{"formula": "bixbyite In2O3", "sg": "Ia-3, No. 206", "case": "osmium-for-indium substitution (OsIn), charge +3, spin 1, on the In site with 6 O at a mean 2.19 Å, about C2 symmetry, nucleus: In with 6 O at 2.08 to 2.43 Å, 3.43 Å from the atom with the most spin, mean of 2 alike", "xc": "DFT-HSE06", "remark": "the sign means little, as η is near 1", "e²Qq/h of ¹¹⁵In [MHz]": -64.1, "η": 0.92}
{"formula": "InGaZnO4", "sg": "P2/m, No. 10", "case": "tungsten-for-indium substitution neighboring a vacant zinc site (WIn–VZn), Ga and Zn ordered in rows, charge 0, spin 1/2, on the In site with 6 O at a mean 2.19 Å, about C1 symmetry, nucleus: In with 6 O at 2.14 to 2.24 Å, 3.34 Å from the atom with the most spin", "xc": "r2SCAN on HSE06 geometries", "remark": "sensitive to the k-mesh", "e²Qq/h of ¹¹⁵In [MHz]": 187, "N↑ − N↓ in the atom's Voronoi cell [electrons]": 0.012}
{"formula": "monoclinic HfO2", "sg": "P21/c", "case": "In on Hf's site next to interstitial Li, charge -1, spin 1/2, about C1 symmetry, nucleus: In with 7 O at 2.14 to 2.42 Å and 1 Li at 2.42 Å, part of the defect, 4.95 Å from the atom with the most spin", "xc": "r2SCAN on HSE06 geometries", "remark": "this charge is never the stable one", "e²Qq/h of ¹¹⁵In [MHz]": 85.1, "N↑ − N↓ in the atom's Voronoi cell [electrons]": 0.001}